formula	space group	theory	result
C15H10Cl2N2O2	P-1, #2	r2SCAN+rVV10	average Bader charge of C 0.19 e; average Bader charge of H 0.13 e; average Bader charge of O -1.18 e; average Bader charge of N -0.69 e; average Bader charge of Cl -0.23 e
La2YbSe4	I-42d, #122	r2SCAN+rVV10	average Bader charge of La 1.80 e; average Bader charge of Yb 1.53 e; average Bader charge of Se -1.28 e
Sc5CS4	I4/mmm, #139	DFT-r2SCAN	average Bader charge of Sc 1.67 e; average Bader charge of C -2.17 e; average Bader charge of S -1.55 e
MnAl2I2Br6	C2/m, #12	r2SCAN+U+rVV10	average Bader charge of Mn 1.36 e; average Bader charge of Al 2.31 e; average Bader charge of I -0.71 e; average Bader charge of Br -0.76 e
Ra2Cu2PuSe5	C2/m, #12	r2SCAN+rVV10	average Bader charge of Ra 1.48 e; average Bader charge of Cu 0.37 e; average Bader charge of Pu 1.76 e; average Bader charge of Se -1.09 e
Eu2Cu6P5	I4/mmm, #139	DFT-r2SCAN	average Bader charge of Eu 1.36 e; average Bader charge of Cu 0.23 e; average Bader charge of P -0.83 e
LaCuGaGe2	I-4m2, #119	DFT-r2SCAN	average Bader charge of La 1.46 e; average Bader charge of Cu -0.10 e; average Bader charge of Ga 0.15 e; average Bader charge of Ge -0.75 e
ScNb2Ge2	P4/mbm	DFT-r2SCAN	average Bader charge of Sc 1.43 e; average Bader charge of Nb 0.58 e; average Bader charge of Ge -1.30 e
UPtSn	F-43m, #216	DFT-r2SCAN	average Bader charge of U 1.66 e; average Bader charge of Pt -1.61 e; average Bader charge of Sn -0.04 e
KEuO2	P63/mmc, #194	DFT-r2SCAN	average Bader charge of K 0.81 e; average Bader charge of Eu 1.97 e; average Bader charge of O -1.39 e
CaNi4Si2	P42/mnm, #136	DFT-r2SCAN	average Bader charge of Ca 1.33 e; average Bader charge of Ni -0.35 e; average Bader charge of Si 0.04 e
YScPtCu	Amm2	DFT-r2SCAN	average Bader charge of Y 1.63 e; average Bader charge of Sc 1.58 e; average Bader charge of Pt -2.03 e; average Bader charge of Cu -1.18 e
Fe2P2O7·2H2O	P21/c, #14	r2SCAN+U	average Bader charge of Fe 1.56 e; average Bader charge of H 0.63 e; average Bader charge of P 3.87 e; average Bader charge of O -1.49 e
Ca3Ce2UN6	C2/m, #12	DFT-r2SCAN	average Bader charge of Ca 1.46 e; average Bader charge of Ce 1.91 e; average Bader charge of U 2.31 e; average Bader charge of N -1.75 e
DyMo2SbO9	C2/c, #15	DFT-r2SCAN	average Bader charge of Dy 2.34 e; average Bader charge of Mo 2.75 e; average Bader charge of Sb 2.02 e; average Bader charge of O -1.10 e
Pd9ZnIn2	P4/mmm, #123	DFT-r2SCAN	average Bader charge of Pd -0.25 e; average Bader charge of Zn 0.57 e; average Bader charge of In 0.85 e
TaW	C2/m, #12	DFT-r2SCAN	average Bader charge of Ta 0.42 e; average Bader charge of W -0.42 e
C16H17NSi	P21/m	r2SCAN+rVV10	average Bader charge of N -1.32 e; average Bader charge of H 0.03 e; average Bader charge of Si 2.92 e; average Bader charge of C -0.13 e
SrNiUS4	P21/m, #11	DFT-r2SCAN	average Bader charge of Sr 1.55 e; average Bader charge of Ni 0.47 e; average Bader charge of U 2.08 e; average Bader charge of S -1.03 e
Sr2Ni	Pnma, #62	r2SCAN+rVV10	average Bader charge of Sr 0.72 e; average Bader charge of Ni -1.45 e
HfCd	P4/nmm, #129	DFT-r2SCAN	average Bader charge of Hf 0.47 e; average Bader charge of Cd -0.40 e
Tl2YUSe4	P2/m, #10	r2SCAN+rVV10	average Bader charge of Tl 0.56 e; average Bader charge of Y 1.93 e; average Bader charge of U 1.82 e; average Bader charge of Se -1.22 e
NaAuIn2	Cmcm, #63	DFT-r2SCAN	average Bader charge of Na 0.82 e; average Bader charge of Au -1.19 e; average Bader charge of In 0.18 e
C10H14B2Cl4MnN2O4	P-1, #2	r2SCAN+rVV10	average Bader charge of Cl -0.75 e
K3Ag2MgF9	P4/mmm, #123	DFT-r2SCAN	average Bader charge of K 0.91 e; average Bader charge of Ag 1.23 e; average Bader charge of Mg 1.80 e; average Bader charge of F -0.78 e
C16H14N4O5	P-1, #2	r2SCAN+rVV10	average Bader charge of C 0.40 e; average Bader charge of H 0.13 e; average Bader charge of O -0.91 e; average Bader charge of N -0.90 e
RbLuAs2S7	C2	r2SCAN+rVV10	average Bader charge of Rb 0.87 e; average Bader charge of Lu 1.99 e; average Bader charge of As 1.18 e; average Bader charge of S -0.75 e
NiRh4Ir5	P4/mmm, #123	DFT-r2SCAN	average Bader charge of Ni 0.30 e; average Bader charge of Rh 0.12 e; average Bader charge of Ir -0.15 e
CaLa2Ni6Pt3	R-3m, #166	DFT-r2SCAN	average Bader charge of Ca 1.39 e; average Bader charge of La 1.32 e; average Bader charge of Ni -0.21 e; average Bader charge of Pt -0.92 e
orthorhombic perovskite magnesium titanium trioxide	-	DFT-r2SCAN	average Bader charge of Mg 1.77 e; average Bader charge of Ti 2.35 e; average Bader charge of O -1.37 e
Pd4CuAs2	P4/mmm, #123	DFT-r2SCAN	average Bader charge of Pd -0.11 e; average Bader charge of Cu 0.28 e; average Bader charge of As 0.08 e
La2Pd4Pt2P	I4/mmm, #139	DFT-r2SCAN	average Bader charge of La 1.64 e; average Bader charge of Pd -0.39 e; average Bader charge of Pt -0.84 e; average Bader charge of P -0.05 e